Calculated properties

Ge3S2Te (P-3m1); r2SCAN; lowest zone-center optical phonon frequency (negative if imaginary): -151.8 cm⁻¹
CuO (P4$_{2}$/mmc); CHGNet 0.3.0 (machine-learned potential); lowest zone-center optical phonon frequency (negative if imaginary): 128.0 cm⁻¹